Rb2InGaS4 in P2/m, No. 10 | DFT (LDA) | electron band mass 0.21 m_0